Simulation summary

Calculations on the (1 0 0) face of tetragonal GaAl$_4$As$_5$ (I$\bar{4}$) (9.0-Å-thick slab) with PBE yield a VBM depth below vacuum of 4.79 eV.
With PBEsol+D3(BJ), we obtain for the (10$\bar{1}$0) face of wurtzite aluminum nitride (P6$_3$mc) (13.5-Å-thick slab) a VBM depth below vacuum of 5.72 eV. Experiment gives AlN (P63mc) an ionisation energy of 9.5 eV (air-exposed epitaxial film, unchanged after sputter and anneal, synchrotron ARUPS).
With PBEsol+D3(BJ), we obtain for the (0001) face of corundum-type indium sesquioxide (R$\bar{3}$c) (9.8-Å-thick slab) a VBM depth below vacuum of 6.63 eV. In the lab, In2O3 (Ia-3) shows an ionisation energy of 8.15 eV.
With r2SCAN, we obtain for the (1 1 0) face of zincblende magnesium selenide (12.6-Å-thick slab) a VBM depth below vacuum of 6.50 eV.
With PBE, we obtain for the (001) surface of HfTiO4 (P2/c) (5.1 Å film) a VBM depth below vacuum of 6.74 eV.
With PBE, we obtain for the (11$\bar{2}$0) face of alpha-lithium metaaluminate (R$\bar{3}$m) (4.2-Å-thick slab) a VBM depth below vacuum of 5.26 eV.
Calculations on a sheet of 1T-SnSe2 (P-3m1) (1 layer) with PBE+D3(BJ) yield a VBM depth below vacuum of 5.95 eV.
Calculations on the (11-20) surface of BeHg2Zn2Te5 (R3m) (8.8 Å film) with PBE yield a VBM depth below vacuum of 5.16 eV.
With r2SCAN, we obtain for the (010) surface of InGaAlBSb4 (Cm) (4.3 Å film) a VBM depth below vacuum of 5.28 eV.
With HSE06@PBE, we obtain for a two-dimensional structure of 1T-tin(IV) sulfide (4-layer stack) a VBM depth below vacuum of 7.30 eV. As measured, SnS2 (P-3m1) has an ionisation energy of 6.44 eV (single crystal, 300 K, slight surface contamination, possible band bending, XPS).
Calculations on a two-dimensional structure of monoclinic HfSnS$_4$ (C2/m) (2-layer stack) with PBEsol yield a VBM depth below vacuum of 6.36 eV.
With HSE06, we obtain for the (10$\bar{1}$0) face of hexagonal lanthanum(III) chloride (P6$_3$/m) (13.2-Å-thick slab) a VBM depth below vacuum of 8.58 eV.
With PBE+D3(BJ), we obtain for a two-dimensional structure of rhombohedral B$_4$N$_3$P (R$\bar{3}$m) (5-layer stack) (remark: doubtful) a VBM depth below vacuum of 5.76 eV.
Calculations on a film, in (100) orientation, of zirconium oxide (ZrO$_2$) (≈9 Å thick, Zr → Hf substitution at the outermost Zr sites) with BLYP yield a VBM depth below vacuum of 5.00 eV.
With LDA, we obtain for the (10$\bar{1}$1) face of rosiaite-type strontium metaantimonate (10.5-Å-thick slab) a VBM depth below vacuum of 7.18 eV.
Calculations on the (100) surface of SiHfO4 (P4/nbm) (10.1 Å film) with PBEsol yield a VBM depth below vacuum of 7.53 eV.
Calculations on the (100) surface of tetragonal SrHfO3 (I4/mcm) (11.6 Å film) with PBEsol yield a VBM depth below vacuum of 5.76 eV.
With LDA, we obtain for a two-dimensional structure of Hf$_2$ZrS$_6$ a VBM depth below vacuum of 6.49 eV.
Calculations on a film, in (110) orientation, of potassium chloride (KCl) (≈11 Å thick, K → Ag substitution at the outermost K sites) with PBE yield a VBM depth below vacuum of 7.03 eV.
Calculations on a two-dimensional structure of Bi$_3$SbTeSe$_5$ with PBEsol yield a VBM depth below vacuum of 5.70 eV.
With PBEsol, we obtain for a two-dimensional structure of Sn$_2$PbGe$_3$Se$_6$ (remark: doubtful) a VBM depth below vacuum of 4.66 eV.
With BLYP, we obtain for a (11-20) film of CdS (about 8 Å thick, with Te for the outermost S) a VBM depth below vacuum of 5.34 eV.
With r2SCAN+D3(BJ), we obtain for a two-dimensional structure of monoclinic Ga$_4$SeS$_3$ (Cm) (2-layer stack) (remark: doubtful) a VBM depth below vacuum of 6.11 eV.
Calculations on a sheet of Zr2SnPtS8 (C2/m) (1 layer) with LDA yield a VBM depth below vacuum of 6.49 eV.
With MS2, we obtain for a sheet of GeBiSbTe4 (R3m) (2 layers) (remark: doubtful) a VBM depth below vacuum of 4.79 eV.
Calculations on the (0 1 0) face of orthorhombic GeSi$_5$ (Imm2) (film thickness: 5.8 Å, termination: H) with PBE0@PBE yield a VBM depth below vacuum of 5.42 eV.
Calculations on the (1 1 0) face of cubic double perovskite BYNO (9.0-Å-thick slab) with PBE yield a VBM depth below vacuum of 5.30 eV.
Calculations on the (1 1 0) face of tetragonal Na$_3$Cl$_2$Br (I4/mmm) (8.6-Å-thick slab) with PBE0@PBE yield a VBM depth below vacuum of 7.85 eV.
Calculations on the (100) surface of Sn2SSe (Pmn21) (4.1 Å film) with HSE06 yield a VBM depth below vacuum of 5.34 eV.
Calculations on the (1 0 0) face of orthorhombic Ga$_5$As$_2$Sb$_3$ (Imm2) (4.2-Å-thick slab) with HSEsol yield a VBM depth below vacuum of 5.45 eV.
With HSE06@PBE, we obtain for the (0 0 1) face of monoclinic Cd$_2$P$_3$Cl (C2/c) (11.3-Å-thick slab) a VBM depth below vacuum of 5.45 eV.
With PBE, we obtain for a film, in (11$\bar{2}$0) orientation, of GaAl$_2$Sb$_3$ (thickness ≈ 9 Å, indexed as {110} in the underlying cubic cell, As substituted for the outermost Sb) a VBM depth below vacuum of 4.92 eV.